First-principles data

Within GGA-PBEsol, the (122) facet of orthorhombic HfTi₂Cr₃Ge₃ (hafnium titanium chromium germanide) (Amm2, No. 38) is found to have a surface formation energy of 2.2 J/m2.

Within PET-MAD, harmonic, on a structure that the potential relaxed and DFT didn't, trigonal Sb3 Te5 (P-3m1, No. 164) is found to have a minimum optical mode frequency at Γ from a machine-learning force field (MLFF, imaginary modes negative) of 5 cm^-1, a highest Γ-point phonon frequency without LO-TO splitting (machine-learning potential) of 194 cm^-1, a minimum phonon frequency over cell-doubling q-points with a machine-learned interatomic potential (negative values denote imaginary frequencies) of 2 cm^-1, an imaginary soft-mode frequency from an ML potential (most negative value, 0 if none) of 0 cm^-1, a phonon ω_max (MLIP) of 194 cm^-1 and a mean phonon frequency ⟨ω⟩ (MLIP) of 88 cm^-1.

Within r²SCAN, the (0001) facet of trigonal MgRu₂O₆ (magnesium ruthenium oxide) (P-31m, No. 162) (remark: may be polar) is found to have a surface formation energy of 1.1 J/m2.

Within r2SCAN+rVV10, tetragonal Au2 F6 O2 (I4₁/a, No. 88) is found to have a heat of formation of -0.9 eV atom⁻¹.